Simulation summary

| formula | symmetry | method | result |
|---|---|---|---|
| CoNi8 | I4/mmm | r²SCAN | saturation magnetisation μ_0M_s 0.92 T; degree of spin polarisation at the Fermi energy -71 % |
| Cs2BeTiS4 | Fddd | r²SCAN+rVV10 | electron effective mass mn* (density of states) 2.0 m₀; Nc at 300 K 6.9e+19 cm⁻³; energy of the next conduction band above the lowest one 0.00 eV; hole effective mass 1.5 m₀; hole density-of-states effective mass 2.5 m₀; valence band effective density of states Nv at 300 K 1e+20 cm⁻³ |